Computed values

crystal; symmetry; theory; bulk modulus B0 [GPa]
Ge1 Sb2 Se4; No. 166; rVV10; 41